{"compound": "CsCu3Se2", "space_group": "P-3m1", "method": "DFT-r2SCAN", "remark": "doubtful: two programs disagree under PBEsol", "lattice constant c [angstrom]": 7.260}